Task: estimate the DFT-r2SCAN result for Ba2LaO3 (Immm, no. 71) (remark: without LO-TO splitting).
Answer: highest zone-center phonon frequency 331 cm⁻¹